Simulation summary

Calculations on Si-O hydrolysis aided by H2NCH2CH2NH2 (aqueous, SiO₂ modeled as the cluster Si(OH)₂F-OSiH₃) (3 extra explicit H2O, [etchant] = 1 M, associative pathway) with ωB97M-V/SMD//B3LYP-D4 (remark: this method missed its lab check) yield a ΔE_elec of the reactant complex vs. separated reactants of -75.6 kJ/mol, a ΔE_elec of TS1 (Si–O formation, 2 H transfers) vs. separated reactants of -32.9 kJ/mol, an electronic energy change on forming the intermediate adduct from the isolated reactants of -83.5 kJ/mol, an electronic energy of TS2 (Si-O bond cleavage) relative to the separated reactants of -51.8 kJ/mol and a ΔE_elec of the product complex vs. separated reactants of -71.3 kJ/mol.